Task: estimate the DFT (r2SCAN) result for Ba2Pd9Sb3 in C2/c.
Answer: net moment 0.00 μB/atom

Task: estimate the a search for hops corrected in HSE06 (with a learned potential, which alone relaxed some or all structures) result for ScGeO3 in P-31m (ion: Cu, by: interstitial, directions: 1).
Answer: migration barrier for interstitial Cu along the easiest path, by HSE06 0.381 eV

Task: estimate the hybrid DFT (HSE06) result for Au3AsS4 in No. 31.
Answer: net moment 0.00 μB/atom

Task: estimate the r2SCAN+rVV10 result for MgCdZn2S4 in No. 7.
Answer: volume 21.4 Å³/atom

Task: estimate the DFT (r2SCAN) result for the orthorhombic perovskite bismuth indate(110) surface in No. 33.
Answer: ionization energy 5.60 eV

Task: estimate the hybrid DFT (HSE06) result for CuGa5O8 in No. 216.
Answer: computed least direct gap 0.47 eV, density 6.22 g/cm³ and energy above competing phases 80 meV/atom

Q: What does r2SCAN+U give for Lu24Cu7MnO48 in No. 2?
A: The bulk modulus is 166 GPa.

Task: estimate the DFT (r2SCAN) result for a neutral vacant Sn site (VSn) in Pt2CuSn in No. 123.
Answer: change of the net moment by a vacancy 0.00 μB

Q: What does DFT (r2SCAN) give for the MgCu2-type SrAl2(111) surface?
A: The surface energy is 0.79 J/m2.

Task: estimate the hybrid DFT (HSE06) result for CoNbO4 in No. 109.
Answer: computed least direct gap 3.47 eV

Task: estimate the DFT (r2SCAN) result for a neutral N vacancy in Nb3GaN in Cmcm (N-rich).
Answer: defect formation energy 3.08 eV

Q: What does DFT (r2SCAN) give for Co3Ga2 in R-3m?
A: The density is 8.07 g/cm³, the energy above competing phases is 68 meV/atom, the cohesive energy is 4.05 eV/atom and the states at Fermi level is 0.84 per eV per atom.

Task: estimate the r2SCAN+U result for orthorhombic dysprosium orthoferrite (remark: 4f moments left out).
Answer: largest atomic moment 3.93 μB, magnetisation 0.00 T and lead of parallel spins over the best other order -207 meV per magnetic atom
As measured, it has a saturation magnetisation of 0.012793 T (weak ferromagnetism of canted antiferromagnet).

Task: estimate the r2SCAN+U result for Ba8V7O22 in C2/m (remark: the magnetic order is undecided).
Answer: largest atomic moment 1.52 μB, magnetisation 0.15 T and lead of parallel spins over the best other order 1 meV per magnetic atom

Task: estimate the DFT (r2SCAN) result for the Ir2ZnSi(331) surface in No. 225.
Answer: surface energy 1.36 J/m2

Q: What does r2SCAN+rVV10 give for ordered Cd0.25Zn0.75Se in No. 215?
A: The net moment is 0.00 μB/atom.